First-principles data

| crystal | case | method | remark | trap energy E_T − E_V for the +2/+1 transition, with respect to the a-In2O3 valence band [eV] | trap energy E_T − E_V for the +1/0 transition, with respect to the a-In2O3 valence band [eV] |
|---|---|---|---|---|---|
| missing O atom with N added, near the boundary of amorphous HfO2 on amorphous In2O3 | distance from interface 1 into the amorphous In2O3: 1.3 Å | HSE06 | one site in one model; one charge is only metastable; the glass itself may hold the carrier; includes a wider rearrangement of the stack; this method missed its lab check | 2.08 | 2.74 |